Relaxed structures from a DFT study of Si on As's site at the Al core of the 90° Shockley partial in AlAs (F-43m)

They can include metastable forms and reference structures, such as a clean host or a free molecule. Learned potentials proposed many of the starting structures, and made any amorphous part.

The defect in the dipole's cell (Al288As287Si, charge -1), relaxed in r2SCAN:
576
Lattice="19.6482 -19.728 0.0167 22.0094 19.728 -0.0284 0 0 16.0645" pbc="T T T"
As 20.47 -16.855 0.026
Al 22.765 -16.026 0.021
As 15.692 -13.558 0.02
As 22.654 -13.565 0.014
Al 18.016 -12.736 0.018
Al 24.945 -12.718 0.014
As 10.992 -10.283 0.02
As 17.981 -10.269 0.016
As 24.909 -10.265 0.009
Al 20.303 -9.45 0.011
Al 13.32 -9.428 0.012
As 20.334 -6.986 0.014
As 27.23 -6.997 0.002
Al 8.609 -6.153 0.009
Al 22.656 -6.161 0.006
Al 29.543 -6.205 0.011
Al 15.699 -6.141 0.019
As 36.285 -3.78 -0.004
As 15.811 -3.676 0.032
As 22.779 -3.697 0.004
As 29.609 -3.745 -0.002
Al 3.813 -2.885 0.006
Al 18.175 -2.866 0.024
Al 1.153 0.417 0.036
Al 20.834 0.425 0.019
As 35.499 2.829 0.023
As 21.176 2.875 0.01
As 14.402 3.014 -0.009
Al 23.517 3.707 -0.002
Al 37.819 3.704 0.003
Al 16.685 3.769 0.004
As 30.657 6.103 0.018
As 16.752 6.211 0.004
As 23.63 6.167 0.002
Al 19.052 7.013 0.002
Al 25.967 6.973 0.002
Al 32.998 6.952 0.001
As 25.997 9.439 0
As 19.062 9.465 0.005
Al 14.464 10.24 0.015
Al 21.367 10.281 -0.001
Al 28.327 10.256 0.004
As 14.434 12.678 0.047
As 21.321 12.739 -0.002
As 28.297 12.725 -0.011
Al 16.725 13.505 -0.004
Al 23.629 13.555 -0.009
As 23.516 16.015 -0.014
Al 18.895 16.835 -0.009
As 3.485 -0.429 0.064
As 18.489 -0.416 0.059
Al 30.654 3.617 0.054
Al 31.935 -3.015 0.171
Al 13.917 0.627 0.271
As 32.505 -0.611 0.659
Al 11.566 0.67 1.34
As 34.769 -0.606 1.791
As 12.195 -3.542 1.922
As 28.814 -0.473 1.885
Al 24.356 0.421 1.941
As 10.995 3.017 1.885
As 17.004 -16.844 2.033
Al 19.314 -16.019 2.031
As 19.188 -13.559 2.023
As 26.1 -13.569 2.006
Al 14.482 -12.77 2.027
Al 21.497 -12.74 2.018
As 14.475 -10.282 2.021
As 21.457 -10.28 2.016
As 28.343 -10.278 2.004
Al 23.764 -9.453 2.015
Al 30.656 -9.509 2.005
Al 9.829 -9.428 2.029
Al 16.81 -9.45 2.025
As 30.641 -7.083 2.007
As 16.845 -6.976 2.032
As 23.787 -6.996 2.011
As 9.835 -6.936 2.015
Al 19.184 -6.161 2.023
Al 26.097 -6.178 2.004
Al 12.169 -6.045 1.977
As 5.016 -3.706 2.02
As 19.309 -3.696 2.032
As 26.189 -3.72 1.992
Al 35.152 -3.035 2.021
Al 7.341 -2.87 2.026
Al 21.654 -2.863 2.01
Al 28.503 -2.93 1.996
Al 14.635 -2.821 2.023
As 21.989 -0.412 2.001
Al 4.663 0.414 2.047
Al 39.351 0.429 2.006
As 4.284 2.863 2.007
As 17.734 2.872 2.025
As 24.688 2.871 1.992
Al 34.207 3.57 2.02
Al 6.567 3.703 1.97
Al 20.051 3.705 2.022
Al 27.069 3.659 1.994
Al 13.253 3.864 1.953
As 27.142 6.132 2.003
As 34.156 6.073 2.006
As 20.165 6.166 2.016
As 13.308 6.283 1.999
Al 29.49 6.942 2.033
Al 8.731 7.013 1.968
Al 15.62 7.023 2.012
Al 22.483 6.991 2.013
As 29.513 9.429 2.013
As 15.618 9.459 2.025
As 22.514 9.453 2.012
Al 17.914 10.278 2.017
Al 24.835 10.269 2.009
As 17.866 12.727 2.023
As 24.8 12.735 2.004
Al 20.159 13.556 2.01
Al 27.121 13.556 2
As 20.044 16.012 2.007
Al 22.332 16.846 1.996
As 22.032 19.305 2.003
Al 32.937 -6.304 2.098
As 7.044 -0.41 2.076
Al 17.411 0.418 2.097
As 31.769 2.781 2.106
As 32.897 -3.879 2.206
As 15.075 -0.398 2.173
Al 31.069 0.4 2.346
Si 11.027 -0.298 3.644
As 38.135 -0.419 3.949
Al 27.72 0.383 3.89
Al 9.944 3.808 3.935
As 20.479 -16.856 4.034
Al 22.779 -16.031 4.025
As 15.685 -13.571 4.031
As 22.649 -13.575 4.024
Al 24.948 -12.755 4.013
Al 18.009 -12.745 4.028
As 10.991 -10.29 4.035
As 17.98 -10.28 4.026
As 24.894 -10.304 4.017
Al 20.301 -9.459 4.023
Al 27.191 -9.488 4.011
Al 13.311 -9.411 4.02
As 27.181 -7.052 4.013
As 20.335 -6.998 4.022
As 13.327 -6.915 4
Al 29.497 -6.325 4.014
Al 22.653 -6.166 4.016
Al 8.648 -6.108 4.028
Al 15.684 -6.124 4.038
As 29.49 -3.913 3.987
As 22.773 -3.707 4.01
As 8.626 -3.625 4.019
Al 3.805 -2.89 4.027
Al 18.158 -2.856 4.036
Al 25.095 -2.878 3.999
Al 10.998 -2.747 3.959
As 3.495 -0.434 4.019
As 25.392 -0.425 3.978
Al 1.154 0.417 4.025
Al 20.878 0.419 4.037
Al 35.743 0.405 3.963
Al 8.341 0.497 3.974
As 28.22 2.819 4.018
As 7.711 2.893 3.986
As 14.272 2.928 3.98
As 21.194 2.871 4.019
As 35.465 2.854 4.015
Al 16.606 3.707 4.019
Al 23.537 3.694 4.009
Al 37.805 3.69 4.002
As 9.887 6.24 3.979
As 16.713 6.166 4.026
As 23.643 6.16 4.013
Al 32.996 6.943 4.021
Al 12.177 7.05 4.011
Al 19.023 6.989 4.023
Al 25.98 6.969 4.015
As 19.048 9.448 4.028
As 26.012 9.442 4.013
As 12.156 9.475 4.015
Al 14.471 10.236 4.042
Al 21.355 10.274 4.021
Al 28.342 10.271 4.019
As 21.313 12.735 4.021
As 28.329 12.752 4.006
Al 16.714 13.53 4.039
Al 23.621 13.553 4.012
As 23.507 16.014 4.007
Al 18.872 16.856 4.006
As 15.772 -3.653 4.053
As 36.266 -3.747 4.071
As 18.513 -0.408 4.099
Al 13.753 0.511 4.059
Al 30.635 3.617 4.114
As 30.65 6.102 4.061
As 14.442 12.662 4.078
Al 31.713 -3.026 4.192
As 31.213 -0.614 4.586
As 28.897 -0.631 5.765
Al 10.991 0.648 5.847
As 7.044 -0.39 5.934
As 16.975 -16.852 6.042
Al 19.295 -16.033 6.036
As 19.176 -13.571 6.037
As 26.1 -13.566 6.018
Al 21.487 -12.752 6.03
Al 14.518 -12.73 6.041
As 14.492 -10.255 6.024
As 21.444 -10.291 6.032
As 28.342 -10.274 6.02
Al 23.751 -9.467 6.021
Al 30.65 -9.487 6.041
Al 9.829 -9.439 6.048
Al 16.823 -9.443 6.034
As 30.627 -7.061 6.045
As 16.86 -6.978 6.029
As 23.765 -7.012 6.024
As 9.832 -6.946 6.039
Al 19.195 -6.163 6.03
Al 26.073 -6.209 6.021
Al 12.169 -6.074 6.02
As 26.142 -3.759 6.013
As 5.027 -3.703 6.03
As 19.322 -3.704 6.026
As 12.196 -3.577 5.995
Al 28.464 -3.044 5.997
Al 7.348 -2.854 6.014
Al 21.665 -2.87 6.023
As 34.823 -0.452 6.019
As 22.01 -0.422 6.027
Al 4.67 0.415 5.978
Al 24.349 0.42 6.018
Al 39.277 0.415 5.995
As 4.288 2.863 6.005
As 17.721 2.876 6.027
As 24.681 2.871 6.019
As 11.017 3.046 6.011
Al 6.567 3.709 6.002
Al 20.052 3.697 6.02
Al 27.054 3.664 6.022
Al 13.32 3.823 6.03
As 27.139 6.137 6.026
As 20.168 6.161 6.026
As 34.207 6.155 6.029
As 13.308 6.251 6.022
Al 8.731 7.018 5.99
Al 15.617 7.019 6.042
Al 22.488 6.985 6.02
As 29.51 9.434 6.034
As 22.519 9.45 6.024
Al 17.91 10.283 6.037
Al 24.84 10.267 6.021
As 17.863 12.734 6.049
As 24.807 12.735 6.016
Al 20.152 13.574 6.026
Al 27.128 13.558 6.013
As 20.034 16.033 6.022
Al 22.327 16.86 6.011
As 22.012 19.317 5.989
Al 32.925 -6.264 6.091
Al 35.088 -2.909 6.067
Al 14.6 -2.788 6.061
Al 17.28 0.438 6.062
As 31.958 2.841 6.102
Al 34.284 3.685 6.058
Al 29.485 6.95 6.062
As 15.615 9.458 6.055
As 32.87 -3.84 6.152
As 14.821 -0.313 6.152
Al 32.547 0.432 6.319
As 10.266 -0.449 7.872
Al 28.018 0.347 7.916
As 20.473 -16.861 8.035
Al 22.77 -16.039 8.029
As 22.648 -13.579 8.032
Al 18.01 -12.74 8.048
Al 24.937 -12.732 8.015
As 17.978 -10.273 8.045
As 24.89 -10.285 8.026
Al 20.3 -9.454 8.041
Al 27.191 -9.474 8.027
Al 13.322 -9.438 8.037
As 13.355 -6.957 8.009
As 20.331 -6.99 8.043
As 27.181 -7.038 8.032
Al 8.615 -6.152 8.05
Al 22.652 -6.164 8.036
Al 15.702 -6.142 8.033
As 29.51 -3.848 8.041
As 8.533 -3.688 8.048
As 15.819 -3.676 8.018
As 22.777 -3.701 8.034
Al 3.834 -2.869 8.042
Al 10.868 -2.859 7.968
Al 18.186 -2.864 8.032
Al 25.103 -2.857 8.022
As 3.57 -0.408 8.018
As 18.518 -0.415 8.008
As 25.554 -0.423 7.966
As 38.204 -0.415 8.027
Al 1.188 0.414 8.009
Al 7.97 0.426 8.044
Al 20.861 0.421 8.007
As 28.267 2.812 7.999
As 7.66 2.885 8.024
As 21.187 2.873 8.028
As 14.424 3.042 8.046
Al 23.53 3.7 8.024
Al 37.795 3.692 8.034
Al 9.894 3.818 8.038
As 9.866 6.247 8.006
As 16.764 6.225 8.049
As 23.638 6.163 8.031
Al 32.999 6.943 8.047
Al 12.172 7.028 8.037
Al 19.062 7.024 8.038
Al 25.976 6.967 8.033
As 26.003 9.437 8.032
As 12.158 9.456 8.028
As 19.071 9.475 8.041
Al 21.374 10.295 8.031
Al 28.333 10.256 8.042
As 28.304 12.728 8.028
As 21.329 12.754 8.028
Al 16.696 13.563 8.05
Al 23.638 13.571 8.024
As 23.531 16.033 8.013
Al 18.856 16.861 8.03
As 15.688 -13.564 8.051
As 10.993 -10.289 8.06
Al 29.485 -6.265 8.051
As 36.234 -3.718 8.079
Al 31.764 -2.951 8.148
As 31.456 -0.585 8.138
Al 35.822 0.353 8.135
As 35.479 2.83 8.055
Al 30.668 3.575 8.1
Al 16.706 3.786 8.051
As 30.666 6.077 8.06
Al 14.459 10.265 8.061
As 14.417 12.705 8.091
Al 13.976 0.649 8.33
Al 11.695 0.644 9.52
As 12.268 -3.603 9.922
Al 19.308 -16.024 10.047
As 19.189 -13.562 10.049
As 26.077 -13.522 10.022
Al 21.496 -12.744 10.042
As 21.451 -10.284 10.046
As 28.34 -10.257 10.035
Al 23.757 -9.46 10.04
Al 30.658 -9.493 10.049
As 30.644 -7.07 10.043
As 23.773 -7.003 10.044
Al 26.079 -6.184 10.038
Al 12.192 -6.089 10
As 26.163 -3.731 10.036
Al 21.653 -2.862 10.037
Al 28.471 -2.926 10.033
Al 14.701 -2.823 10.032
As 28.803 -0.483 10.045
As 21.979 -0.41 10.021
Al 24.352 0.412 9.961
Al 39.368 0.422 10.004
As 4.244 2.861 10.029
As 24.694 2.864 10.023
As 10.99 2.963 10.008
Al 27.08 3.645 10.019
Al 20.079 3.712 10.046
Al 6.494 3.763 10.002
Al 13.256 3.829 10.032
As 27.148 6.124 10.033
As 34.164 6.065 10.047
As 20.184 6.172 10.044
Al 8.716 7.039 10.009
Al 22.496 6.999 10.04
As 29.519 9.422 10.049
As 22.525 9.462 10.039
Al 17.911 10.287 10.046
Al 24.845 10.282 10.037
As 17.864 12.736 10.045
As 24.814 12.748 10.034
Al 20.157 13.567 10.036
Al 27.135 13.579 10.037
As 20.045 16.02 10.023
Al 22.333 16.852 10.016
As 22.061 19.311 9.981
As 17.001 -16.848 10.055
Al 14.484 -12.771 10.061
As 14.478 -10.282 10.052
Al 9.83 -9.426 10.068
Al 16.811 -9.446 10.054
As 16.844 -6.971 10.056
As 9.842 -6.928 10.057
Al 19.183 -6.157 10.051
Al 32.915 -6.195 10.114
As 5.043 -3.683 10.06
As 19.306 -3.691 10.053
Al 7.366 -2.811 10.084
Al 35.11 -2.8 10.088
As 15.268 -0.425 10.115
As 34.596 -0.427 10.082
Al 4.673 0.417 10.064
Al 17.538 0.416 10.075
As 31.807 2.733 10.147
As 17.775 2.877 10.052
Al 34.226 3.553 10.075
As 13.309 6.258 10.052
Al 29.5 6.926 10.068
Al 15.616 7.022 10.054
As 15.615 9.462 10.059
As 32.868 -3.755 10.177
As 7.052 -0.355 10.163
Al 31.214 0.307 10.327
As 11.829 -0.411 11.763
Al 35.93 0.38 11.905
Al 24.933 -12.739 12.048
As 24.888 -10.29 12.05
Al 27.185 -9.476 12.043
As 27.179 -7.044 12.046
As 13.336 -6.925 12.041
Al 29.497 -6.32 12.046
As 29.489 -3.912 12.02
Al 25.081 -2.882 12.04
Al 11.195 -2.781 11.98
As 3.465 -0.429 12.02
As 25.339 -0.426 12.032
As 38.291 -0.41 12.028
Al 1.144 0.417 12.025
Al 27.653 0.396 11.955
As 14.339 2.871 12.013
As 7.576 3.017 12.026
Al 16.635 3.703 12.049
Al 23.544 3.703 12.033
Al 37.819 3.703 12.036
Al 9.866 3.819 12.014
As 23.652 6.17 12.042
As 9.866 6.257 12.006
Al 19.033 6.988 12.049
Al 25.987 6.985 12.036
As 19.054 9.444 12.048
As 26.025 9.462 12.041
Al 21.358 10.275 12.046
Al 28.358 10.299 12.046
As 21.315 12.733 12.042
As 28.362 12.79 12.038
Al 23.622 13.554 12.039
As 23.504 16.012 12.028
Al 18.894 16.861 12.035
As 20.456 -16.856 12.061
Al 22.751 -16.027 12.057
As 15.701 -13.558 12.064
As 22.64 -13.571 12.054
Al 18.021 -12.736 12.059
As 10.994 -10.294 12.069
As 17.983 -10.27 12.059
Al 20.304 -9.453 12.056
Al 13.316 -9.418 12.055
As 20.33 -6.99 12.058
Al 22.649 -6.166 12.053
Al 15.69 -6.126 12.07
Al 8.684 -6.032 12.064
As 15.79 -3.655 12.087
As 22.759 -3.705 12.052
As 36.279 -3.729 12.053
As 8.717 -3.51 12.064
Al 3.797 -2.884 12.054
Al 18.172 -2.851 12.067
As 18.548 -0.406 12.132
Al 14.111 0.399 12.102
Al 20.892 0.422 12.068
As 28.212 2.82 12.061
As 35.511 2.842 12.063
As 21.208 2.875 12.051
Al 30.649 3.568 12.137
As 30.658 6.069 12.097
As 16.729 6.161 12.055
Al 32.998 6.936 12.05
Al 12.165 7.044 12.051
As 12.157 9.474 12.051
Al 14.464 10.263 12.063
As 14.436 12.699 12.077
Al 16.716 13.553 12.053
Al 31.712 -3.027 12.222
Al 8.069 0.619 12.257
As 31.235 -0.618 12.745
Al 10.372 0.622 13.401
As 28.916 -0.611 13.792
Al 28.481 -3.023 14.016
Al 7.319 -2.829 14.045
As 34.917 -0.451 13.965
Al 39.393 0.431 14.03
As 10.994 2.948 13.976
Al 13.277 3.746 14.021
Al 27.035 3.695 14.036
As 13.3 6.194 14.038
Al 8.715 7.038 14.015
Al 22.489 6.987 14.049
Al 24.838 10.265 14.049
As 17.87 12.711 14.05
As 24.8 12.728 14.045
Al 27.119 13.553 14.039
As 20.051 16.013 14.044
Al 22.337 16.851 14.041
As 22.083 19.314 14.036
As 16.994 -16.845 14.082
Al 19.305 -16.022 14.078
As 19.185 -13.56 14.073
As 26.074 -13.524 14.069
Al 14.522 -12.729 14.071
Al 21.495 -12.743 14.069
As 14.493 -10.252 14.065
As 21.451 -10.283 14.067
As 28.341 -10.253 14.051
Al 23.759 -9.461 14.062
Al 30.652 -9.475 14.072
Al 9.83 -9.427 14.072
Al 16.825 -9.438 14.069
As 16.855 -6.971 14.072
As 23.774 -7.005 14.062
As 30.647 -7.045 14.073
As 9.84 -6.931 14.067
Al 32.95 -6.265 14.114
Al 19.191 -6.157 14.069
Al 26.085 -6.202 14.058
Al 12.183 -6.077 14.066
As 26.161 -3.752 14.05
As 5.01 -3.717 14.053
As 19.31 -3.696 14.074
As 12.241 -3.587 14.073
Al 21.652 -2.866 14.065
Al 35.151 -2.914 14.059
Al 14.646 -2.795 14.113
As 6.754 -0.427 14.057
As 21.97 -0.415 14.089
Al 4.487 0.407 14.069
Al 17.354 0.426 14.131
Al 24.297 0.438 14.051
As 4.228 2.869 14.053
As 17.743 2.871 14.064
As 24.669 2.884 14.055
Al 20.062 3.699 14.055
Al 34.315 3.678 14.074
Al 6.492 3.756 14.055
As 34.21 6.149 14.061
As 20.173 6.162 14.057
As 27.132 6.16 14.055
Al 15.6 7 14.058
Al 29.484 6.957 14.075
As 15.608 9.445 14.067
As 22.517 9.449 14.053
As 29.512 9.442 14.059
Al 17.909 10.263 14.056
Al 20.159 13.557 14.052
As 32.924 -3.834 14.166
As 31.975 2.815 14.169
As 14.97 -0.346 14.258
Al 32.665 0.43 14.431
As 10.221 -0.411 15.669
Al 27.922 0.412 15.898
Al 25.107 -2.862 16.049
Al 10.834 -2.79 15.982
As 25.524 -0.415 15.979
As 38.306 -0.428 16.045
Al 7.935 0.379 16.012
Al 35.986 0.387 15.967
As 7.649 2.857 16.016
As 28.245 2.853 16.019
Al 9.877 3.806 15.958
As 9.858 6.24 16.011
Al 12.165 7.013 16.035
As 12.159 9.445 16.047
Al 27.213 -9.447 16.064
As 13.349 -6.946 16.065
As 8.523 -3.694 16.059
